First-principles data

compound & space group & functional & Ta 5d projected DOS at the Fermi level (states/eV per Ta atom) & Co 3d projected DOS at the Fermi level (states/eV per Co atom) & Rh 4d projected DOS at the Fermi level (states/eV per Rh atom) \\
\hline
Ta2Co2Rh & P4/mbm, #127 & DFT (r2SCAN) & 0.63 & 0.73 & 0.48 \\